strained cells' levels (r2SCAN, without spin-orbit coupling) gives chalcopyrite CuGaTe2 a deformation potential constant for holes of 2.2 eV. strained cells' levels (r2SCAN, without spin-orbit coupling) gives orthorhombic Hf2N2S [No. 71] a deformation potential constant for holes of 1.3 eV. strained cells' levels (r2SCAN, without spin-orbit coupling) predicts that tetragonal AgCuZnSiSe4 [No. 82] has a deformation potential constant for holes of 2.1 eV. strained cells' levels (r2SCAN, without spin-orbit coupling) predicts that orthorhombic BiTaO4 has a deformation potential constant for holes of 2.5 eV.